Computed values

V₅InC₂ (vanadium indium carbide) in No. 71 was studied in r2SCAN, where its shear modulus equals 104 GPa and its Young's modulus (Y) equals 267 GPa. the Ta-Pd-Al compound Ta₂PdAl₃ in No. 194 was studied in PBEsol, where its shear modulus equals 112 GPa and its Young's modulus (Y) equals 278 GPa. Within r2SCAN, MgZn2-type Mg₂Ba is found to have a shear modulus of 14 GPa and a Young's modulus (Y) of 36 GPa. Cd₃ZnS₄ (cadmium zinc sulfide) in No. 121 was studied in r2SCAN+rVV10, where its shear modulus equals 20 GPa and its Young's modulus (Y) equals 54 GPa. NdAg₃Te₃ (neodymium silver telluride) in No. 148 was studied in r2SCAN, where its shear modulus equals 14 GPa and its Young's modulus (Y) equals 37 GPa. the Ag-Au compound Ag₃Au₅ in No. 65 was studied in r2SCAN, where its shear modulus equals 26 GPa and its Young's modulus (Y) equals 73 GPa. Sc₅Zr₄N₁₀ (scandium zirconium nitride) in No. 12 was studied in r2SCAN, where its shear modulus equals 151 GPa and its Young's modulus (Y) equals 367 GPa. BaZn₂O₃ (barium zinc oxide) in No. 36 was studied in PBEsol, where its shear modulus equals 29 GPa and its Young's modulus (Y) equals 79 GPa. LaB₂O₄Cl in No. 2 was studied in r2SCAN+rVV10, where its shear modulus equals 39 GPa and its Young's modulus (Y) equals 101 GPa. Al₄CdSb₄S in No. 8 was studied in r2SCAN+rVV10, where its shear modulus equals 29 GPa and its Young's modulus (Y) equals 74 GPa. Within r2SCAN, Er₅Si₃ (erbium silicide) in No. 193 is found to have a shear modulus of 62 GPa and a Young's modulus (Y) of 148 GPa. Within r2SCAN, Sc8N5 in R-3m is found to have a shear modulus of 70 GPa and a Young's modulus (Y) of 177 GPa. the K-Ag compound K₃Ag₂ in No. 15 was studied in r2SCAN+rVV10, where its shear modulus equals 6 GPa and its Young's modulus (Y) equals 14 GPa. α-Sc was studied in r2SCAN+rVV10, where its shear modulus equals 38 GPa and its Young's modulus (Y) equals 93 GPa. In experiments on Sc (P63/mmc), the shear modulus is 29.1 GPa (α, close-packed hexagonal, 300 K) and the Young's modulus is 74.4 GPa (hexagonal). Within r2SCAN, the Y-Au-Al compound YAu₈Al₄ in No. 139 is found to have a shear modulus of 31 GPa and a Young's modulus (Y) of 86 GPa. Within r2SCAN+rVV10, AlOF in No. 62 is found to have a shear modulus of 69 GPa and a Young's modulus (Y) of 170 GPa.